Computed values

Within binary-encounter-Bethe (BEB) theory on G0W0 levels//ωB97X-D3(BJ), gaseous Co(SiCl3)(CO)3 (name: tricarbonyl(trichlorosilyl)cobalt) (remark: not checked against measurements) is found to have a σ_ion (total, electron impact, 10 eV) of 0.231 Å², a σ_ion (total, electron impact, 12 eV) of 0.809 Å², a σ_ion (total, electron impact, 15 eV) of 2.84 Å², a σ_ion (total, electron impact, 20 eV) of 7.75 Å², a σ_ion (total, electron impact, 30 eV) of 15.6 Å² and a σ_ion (total, electron impact, 50 eV) of 22.6 Å². a single Fe adatom at an A step (with a square microfacet) of Ru(0001) was studied in transition-state theory on PBEsol (remark: the same calculation in r2SCAN+rVV10 missed its lab check on barriers; the prefactor is assumed, and may be tenfold off), where its per-path rate constant for interlayer exchange down the step at 25 °C equals 49 s⁻¹, its per-path rate constant for interlayer exchange down the step at 100 °C equals 7200 s⁻¹, its per-path rate constant for interlayer exchange down the step at 250 °C equals 2.1e+06 s⁻¹ and its per-path rate constant for interlayer exchange down the step at 400 °C equals 5e+07 s⁻¹. Within r2SCAN, interstitial O at the Σ3 (112)[1-10] symmetric tilt grain boundary in rock-salt TiN (most stable interstitial site, one solute atom per 0.88 nm²) (remark: not checked against measurements) is found to have a segregation energy relative to an interstitial site in bulk TiN (negative = favourable) of -5.61 eV. N(CH₃)₂ on (010)-oriented NiSi with a mixed Ni/Si terminating layer (crystal axes chosen so that b < a < c) was studied in optB88-vdW//rev-vdW-DF2 (remark: the same calculation in rev-vdW-DF2 missed its lab check), where its formation energy relative to CH₄(g), NH₃(g) and H₂(g) equals 0.63 eV.